{"formula": "In2Sn5", "sg": "R-3m", "xc": "r2SCAN", "remark": "elastically unstable", "calculated density [g/cm³]": 7.23}
{"formula": "LaY₂As₂", "sg": "P4/mbm", "xc": "r2SCAN+rVV10", "minimum yttrium–arsenic bond distance d_min [Å]": 2.99, "minimum lanthanum–arsenic bond distance d_min [Å]": 3.07}
{"formula": "SrCa₂Cl₆", "sg": "P3̄1m", "xc": "r2SCAN+rVV10", "formation energy from the elements [eV/atom]": -2.82}
{"formula": "LiPdIrF₆", "sg": "P3̄1c", "case": "193Ir Mössbauer resonance", "xc": "r2SCAN", "Ir Mössbauer shift δ (w.r.t. Ir metal) [mm/s]": -2.93}